First-principles data

Task: estimate the HSE06 (relaxed in HSE06) result for a-Ga2O3 + 1 H2O (incorporated molecularly or as 2 OH) (remark: a learned potential made the glass; not checked against measurements, and a related check on crystals missed).
Answer: spread (standard deviation) across near-void sites of the two-hydroxyl energy relative to the whole molecule 0.32 eV

Q: What does HSE06 (relaxed in HSE06) give for one excess H₂O, molecular or hydrolysed into two hydroxyls, in a-GaZnO (Ga:Zn = 1:1) (remark: a learned potential made the glass; not checked against measurements, and a related check on crystals missed)?
A: The spread (standard deviation) across near-void sites of the two-hydroxyl energy relative to the whole molecule is 0.29 eV.